First-principles data

| Crystal | Symmetry | Case | Method | Remark | Result |
|---|---|---|---|---|---|
| W2LuRbO8 | P-3m1 | - | r²SCAN | - | E_f -2.71 eV atom⁻¹ |
| (10-12)-oriented HfMgB4 surface | P6/mmm | - | r²SCAN | - | r2SCAN E_ads(N2, molecular) -0.71 eV |
| AuZr5Sb3 | P63/mcm | no spin | r²SCAN | - | E_f -0.83 eV atom⁻¹ |
| Bi4Mg2Ba3 | C2/m | - | r²SCAN+rVV10 | - | magnetic moment per atom 0.00 μB per atom |
| lead cyanamide (PbCN2) | Pnma | boron atom occupying a carbon lattice site (BC) | the study of a defect in HSE06 (in r²SCAN+rVV10's lattice) | - | HSE06 donor charge transition level below the conduction band minimum 2.20 eV; defect acceptor ionization energy EA − EV calculated with HSE06 0.41 eV; ionisation energy of the defect's deepest level with respect to the nearer band edge (HSE06) 0.41 eV |
| (001)-oriented AgCoZr4 surface | P4/mmm | - | r²SCAN | - | E_vac − EF 4.01 eV |
| In8Sc7AuF48 | R-3 | - | r²SCAN | the magnetic order is undecided | maximum on-site magnetic moment 1.06 Bohr magnetons; net magnetization 0.02 T; energy by which FM order is favored over the best competing order 0.0 meV per magnetic atom |
| scheelite-type zirconium germanate | - | - | derived from HSE06, and from the study of self-trapping (r²SCAN, with the carrier's self-interaction removed), with any spin-orbit correction | - | theoretical electron polaron level relative to the valence band maximum, with any spin-orbit correction to Eg 4.23 eV |
| (10-11)-oriented Hf4N3 surface | R3m | - | r²SCAN+rVV10 | - | surface energy σ 2.34 J/m² |
| pyrochlore yttrium pyrogermanate | - | - | r²SCAN+rVV10 | - | incompressibility 221 GPa |
| VTiP | Pnma | - | r²SCAN | - | average volume per atom 13.4 Å³ per atom |
| FeSi4P4 | P1 | (1-10) surface, no spin | r²SCAN | may be polar | surface energy σ 1.35 J/m² |
| Pd3Ba2P3 | Immm | - | r²SCAN | - | incompressibility 88 GPa |
| AgMg2InSe4 | Cm | - | the study of doping limits (r²SCAN, against HSE06's band edges) | - | n-type dopability limit below the conduction-band minimum (CBM) -0.14 eV; Fermi-level limit for hole doping, measured upward from the top of the valence band 0.33 eV; higher of the two doping limits, each measured into the gap from its band edge 0.33 eV |
| Al3GaNb12 | Pmmm | - | r²SCAN | - | E_f -0.23 eV atom⁻¹ |
| Y3C2 | Fddd | - | GGA-PBEsol | - | magnetic moment per atom 0.19 μB per atom |